Calculated properties

Formula	Theory	Result
Si: the Si(001) surface with 3 O added, structure 5391d0	r²SCAN	energy referenced to the starting point -5.32 eV
BP containing 10^17.5 Si atoms/cm³, grown at 1100 °C and anion richness 0 (0 = anion-poor, 1 = anion-rich)	r2SCAN	log10 hole carrier concentration (cm-3) 17.38; acceptor ionisation energy 0.0762 eV; log₁₀ of the concentration of compensating charges in cm⁻³ 12.59; supersaturation expressed as a chemical potential difference -0.765 eV